compound	symmetry	method	average Ni Bader charge [e]	average Pt Bader charge [e]	average Ga Bader charge [e]
NiPt6Ga	P4/mmm, #123	r2SCAN meta-GGA	0.62	-0.27	1.01